Computed values

Task: estimate the r2SCAN meta-GGA result for N4 Sc2 W1 (Fd3̄m).
Answer: average volume per atom 12.2 Å^3/atom

Q: What does r2SCAN meta-GGA give for the Fe8 Mn1 Rh3(013) surface (Pmmm)?
A: The E_surf is 2.44 J/m^2.

Task: estimate the r2SCAN meta-GGA result for Al10 Ta3 Zn2 (C2/m).
Answer: imaginary part of the interband dielectric function averaged over 800–2500 nm 24.5, spectrally averaged (700–1350 nm) volume-normalised absorption of a small nanosphere in water 2.9 μm² per μm³ and spectrally averaged (400–700 nm) volume-normalised absorption of a small nanosphere in water 7.4 μm² per μm³

Q: What does r2SCAN meta-GGA give for the (11-20) surface of TiMo2 (P-3m1)?
A: The electron work function is 4.45 eV.

Q: What does r2SCAN meta-GGA give for Cu1 O1 Sc1 Se1 (P4/nmm)?
A: The magnetic moment per atom is 0.00 μB/atom.

Q: What does an independent-particle absorption spectrum (r2SCAN+rVV10, shifted to HSE06's gap) give for Ba1 Se7 Tl4 (P42₁2) (remark: by direct transitions alone, 0.12 eV above the indirect gap)?
A: The E(α = 1 μm⁻¹) is 1.33 eV.

Q: What does r2SCAN meta-GGA give for Ni₂Ge (dinickel germanide) (P6̄2m)?
A: The magnetic moment per atom is 0.00 μB/atom.

Q: What does r2SCAN meta-GGA give for Bi1 Ga1 O3 (Cmc2₁)?
A: The calculated direct band gap is 3.41 eV.

Task: estimate the r2SCAN meta-GGA result for O8 Sn3 Zr1 (Pmn2₁).
Answer: calculated direct band gap 2.12 eV

Task: estimate the r2SCAN+rVV10 result for Cd1 Hg3 S4 (I4̄2m).
Answer: K0 62 GPa

Q: What does r2SCAN+rVV10 give for the half-Heusler HfCoBi(110) surface (without spin polarization)?
A: The E_surf is 1.88 J/m^2.

Task: estimate the strained cells' stresses (r2SCAN) result for KInSb3P (Pnma) (temperature: 300, bands: hse06, carriers: electrons, doping: 19).
Answer: longitudinal modulus CL as entered in AMSET 48 GPa

Q: What does Boltzmann equation in r2SCAN, with Li's mass set to 1 give for Li1 Mo2 Se6 V1 (P6₃/mcm) (temperature: 300, mass of: Li, mass: 1.0)?
A: The average lattice thermal conductivity at room temperature (BTE, r2SCAN) with the atomic mass of one element changed is 24.28 W/m·K, the largest eigenvalue of κ_lat (r2SCAN, phonon BTE, T = 300 K, one element's mass altered) is 35.28 W/m·K, the κ_lat along the lowest-conductivity axis (T = 300 K, BTE, r²SCAN, mass of one atomic species changed) is 2.28 W/m·K, the lattice thermal conductivity anisotropy κ_max/κ_min at room temperature with one element's mass changed (BTE, r2SCAN) is 15.45, the direction-averaged κL at room temperature without isotope scattering (r2SCAN phonon BTE, modified atomic mass for one element) is 25.58 W/m·K and the mean relative phonon linewidth at room temperature (BTE, r2SCAN, one element's mass changed) is 1.10 %.

Q: What does r2SCAN meta-GGA give for Be3 Co1 Ni1 (I4mm)?
A: The average volume per atom is 8.4 Å^3/atom.

Q: What does HSE06 hybrid DFT give for Ca3 Ge1 Te4 (R3m)?
A: The calculated E_gap is 1.49 eV.

Task: estimate the r2SCAN meta-GGA result for zircon-type lanthanum vanadate.
Answer: high-frequency dielectric constant ε∞ (r2SCAN) 3.91